Computed values

Q: What does r2SCAN give for Zr2NiRuBi2 (space group I-42d) (at 600 K)?
A: The median MFP of heat-carrying phonons is 34 nm, the median group velocity of heat-carrying phonons is 2.3 km/s and the median heat-carrier lifetime is 14 ps.

Task: estimate the r²SCAN+rVV10 result for GdPdBi (space group F-43m) (at 600 K).
Answer: median MFP of heat-carrying phonons 15 nm, median group velocity of heat-carrying phonons 1.9 km/s and median heat-carrier lifetime 6.2 ps

Q: What does r2SCAN give for Ce2AuP2O (space group P-1, No. 2) (temperature: 600 K)?
A: The median MFP of heat-carrying phonons is 23 nm, the median group velocity of heat-carrying phonons is 2.0 km/s and the median heat-carrier lifetime is 9.4 ps.

Task: estimate the r²SCAN+U result for Mg6MnVO8 (space group P4/mmm, No. 123) (temperature: 300 K).
Answer: median MFP of heat-carrying phonons 130 nm, median group velocity of heat-carrying phonons 5.3 km/s and median heat-carrier lifetime 24 ps

Q: What does r2SCAN give for indium(II) sulfide (space group Pnnm, No. 58) (temperature: 300 K)?
A: The median MFP of heat-carrying phonons is 97 nm, the median group velocity of heat-carrying phonons is 1.9 km/s and the median heat-carrier lifetime is 46 ps.

Task: estimate the r2SCAN result for CaCuP2O7 (space group P2_1/c, No. 14) (temperature: 300 K).
Answer: median MFP of heat-carrying phonons 20 nm, median group velocity of heat-carrying phonons 3.2 km/s and median heat-carrier lifetime 5.3 ps

Task: estimate the r2SCAN result for Sr3Al4O9 (space group P-1, No. 2) (temperature: 600 K).
Answer: median MFP of heat-carrying phonons 19 nm, median group velocity of heat-carrying phonons 3.2 km/s and median heat-carrier lifetime 5.2 ps

Q: What does r2SCAN give for RbTmO2 (space group R-3m) (at 300 K)?
A: The median MFP of heat-carrying phonons is 21 nm, the median group velocity of heat-carrying phonons is 2.4 km/s and the median heat-carrier lifetime is 9.4 ps.

Task: estimate the r²SCAN+rVV10 result for BeGeSb2 (space group I-42d, No. 122) (temperature: 600 K).
Answer: median MFP of heat-carrying phonons 200 nm, median group velocity of heat-carrying phonons 2.3 km/s and median heat-carrier lifetime 76 ps

Q: What does r2SCAN give for Ti5Si4 (space group P4_12_12, No. 92) (temperature: 600 K)?
A: The median MFP of heat-carrying phonons is 24 nm, the median group velocity of heat-carrying phonons is 4.5 km/s and the median heat-carrier lifetime is 5.3 ps.

Task: estimate the r2SCAN result for delafossite LaCuO2 (temperature: 600 K).
Answer: median MFP of heat-carrying phonons 65 nm, median group velocity of heat-carrying phonons 2.9 km/s and median heat-carrier lifetime 19 ps

Q: What does r²SCAN+rVV10 give for Ba5Se4S (space group Immm, No. 71) (temperature: 300 K)?
A: The median MFP of heat-carrying phonons is 37 nm, the median group velocity of heat-carrying phonons is 1.8 km/s and the median heat-carrier lifetime is 20 ps.

Q: What does r2SCAN give for In2CrTeO8 (space group Cmmm) (at 600 K)?
A: The median MFP of heat-carrying phonons is 23 nm, the median group velocity of heat-carrying phonons is 3.6 km/s and the median heat-carrier lifetime is 5.6 ps.

Task: estimate the r²SCAN+rVV10 result for Ba2S3 (space group I41md) (at 300 K).
Answer: median MFP of heat-carrying phonons 6.5 nm, median group velocity of heat-carrying phonons 1.6 km/s and median heat-carrier lifetime 3.2 ps

Task: estimate the r²SCAN+U result for YFeTeO6 (space group P-31c, No. 163) (temperature: 600 K).
Answer: median MFP of heat-carrying phonons 21 nm, median group velocity of heat-carrying phonons 3.3 km/s and median heat-carrier lifetime 5.8 ps

Task: estimate the r²SCAN+rVV10 result for BaB2Se4 (space group Cc, No. 9) (temperature: 300 K).
Answer: median MFP of heat-carrying phonons 10 nm, median group velocity of heat-carrying phonons 1.7 km/s and median heat-carrier lifetime 6.0 ps

Q: What does r²SCAN+U give for La2MnO6 (space group C2/c, No. 15) (temperature: 300 K)?
A: The median MFP of heat-carrying phonons is 20 nm, the median group velocity of heat-carrying phonons is 2.5 km/s and the median heat-carrier lifetime is 6.9 ps.

Task: estimate the r²SCAN+rVV10 result for AgIn4SbSe8 (space group R3m, No. 160) (temperature: 300 K).
Answer: median MFP of heat-carrying phonons 36 nm, median group velocity of heat-carrying phonons 1.8 km/s and median heat-carrier lifetime 20 ps

Task: estimate the r2SCAN result for AlCrRhO6 (space group P42nm) (at 600 K).
Answer: median MFP of heat-carrying phonons 27 nm, median group velocity of heat-carrying phonons 4.5 km/s and median heat-carrier lifetime 4.7 ps

Task: estimate the r2SCAN result for Cu2ZnIn2S5 (space group Cm) (at 300 K).
Answer: median MFP of heat-carrying phonons 190 nm, median group velocity of heat-carrying phonons 2.5 km/s and median heat-carrier lifetime 74 ps

Task: estimate the r²SCAN+U result for CsNiPdF5 (space group Imma, No. 74) (temperature: 300 K).
Answer: median MFP of heat-carrying phonons 1.1 nm, median group velocity of heat-carrying phonons 1.6 km/s and median heat-carrier lifetime 0.74 ps

Task: estimate the r²SCAN+U result for Y3VO6 (space group Cmc2_1, No. 36) (temperature: 600 K).
Answer: median MFP of heat-carrying phonons 16 nm, median group velocity of heat-carrying phonons 3.2 km/s and median heat-carrier lifetime 4.5 ps

Task: estimate the r²SCAN+rVV10 result for CdInSbSe (space group R3m) (at 300 K).
Answer: median MFP of heat-carrying phonons 120 nm, median group velocity of heat-carrying phonons 1.8 km/s and median heat-carrier lifetime 64 ps

Q: What does r2SCAN give for LaNiBi (space group F-43m, No. 216) (temperature: 600 K)?
A: The median MFP of heat-carrying phonons is 5.2 nm, the median group velocity of heat-carrying phonons is 2.2 km/s and the median heat-carrier lifetime is 2.5 ps.